Simulation summary

[DFT (PBEsol)] MgHf3N4 (space group Pm-3m) (remark: without LO-TO splitting): highest-frequency Γ mode without LO–TO splitting = 549 cm^-1
[MS1] CsIrS2 (space group P-3m1): CBM effective mass = 0.64 m_0